crystal, symmetry, system, functional, remark, result
cubic Ti₃Ru intermetallic, Pm-3n, -, PET-MAD-S 1.6 (machine-learned potential), -, E_f -0.32 eV/atom
VSnO4, Pmc21, -, HSE06, doubtful, directional harmonic mean hole mass ⟨1/m_h*⟩⁻¹ 5.265 m0
tetragonal ZrCu₈ intermetallic, I4/mmm, -, SevenNet-l3i5 (machine-learned potential), without LO-TO splitting, maximum zone-center phonon frequency (no LO-TO splitting) 208 cm⁻¹
rhombohedral ordered Cd₀.₄Zn₀.₆Se₀.₆Te₀.₄, R3m, at 1.5 GPa, HSE06, -, calculated VBM–CBM gap 0.90 eV
monoclinic Mg₂Cd₅STe₆, Cm, "+2% strain along [010], no Poisson relaxation", PBEsol, -, "directional harmonic mean hole mass ⟨1/m_h*⟩⁻¹ 0.438 m0; energy relative to the unstrained structure 2.268 meV/atom; uniaxial stress (+ tensile, − compressive) 1.251 GPa"
Fe5Si7, I4mm, -2% biaxial strain in the (001) plane, PBEsol, -, (001) out-of-plane strain 2.447 %
rhombohedral titanium silicide Ti₅Si, R32, at 5 GPa, PBEsol, -, cell volume per atom 15.1 Å^3/atom
trigonal GeSn₁₁, P31m, -, r2SCAN, -, DOS near E_F (about ±0.4 eV) 0.058 states/eV per atom
MnPt4Li3, Pmmm, -, BEEF-vdW, -, DOS near E_F (about ±0.2 eV) 0.411 states/eV per atom; spin polarization near the Fermi level -2.00 %; maximum atom-resolved spin moment 3.823 Bohr magnetons
Ti3W2Rh, I4/mmm, I4/mmm order with 67% unlike pairs, PET-MAD-S 1.6 (machine-learned potential), -, E_f -0.27 eV/atom
high-temperature tetragonal La₂NiO₄, -, biaxially strained by +2% in the (001) plane, revTPSS, -, total magnetic moment per atom 0.25 μ_B/atom
alpha-oxygen, -, at 1.5 GPa, HISS, -, directional harmonic mean hole mass ⟨1/m_h*⟩⁻¹ 3.896 m0; maximum atom-resolved spin moment 0.660 Bohr magnetons
Mg3BeN2O, P4/mmm, -, HISS, -, cell volume per atom 10.1 Å^3/atom
La3PdNi2, P4/mmm, -, PBEsol, without LO-TO splitting, maximum zone-center phonon frequency (no LO-TO splitting) 120 cm⁻¹
hexagonal germanium carbide, P-6m2, -, GFN1-xTB (tight binding), -, DOS near E_F (about ±0.2 eV) 0.511 states/eV per atom; ⟨v_F⟩ 6.753 10⁵ m/s; total-energy difference E − E_R3m 1259 meV/atom
tetragonal CoAu₆Al intermetallic, P4/mmm, -, MACE-MPA-0 (machine-learned potential), not the ground state, cell volume per atom 16.8 Å^3/atom